compound & symmetry & theory & result \\
\hline
PbScRb & P4/nmm & r²SCAN & formation energy -0.4 eV/atom \\
Pb2NiPaS5 & Cmc21 & r²SCAN & mean Bader charge (Pb) 1.12 e; mean Bader charge (Ni) 0.54 e; mean Bader charge (Pa) 2.27 e; mean Bader charge (S) -1.01 e \\
BaSb2As & C2/m & r2SCAN+rVV10 & reflectance (450 nm) 45 %; reflectance (550 nm) 43 %; reflectance (633 nm) 42 %; reflectance (650 nm) 42 % \\
PdSrP & I4$_1$md & r²SCAN & reflectance (450 nm) 34 %; reflectance (550 nm) 46 %; reflectance (633 nm) 43 %; reflectance (650 nm) 42 % \\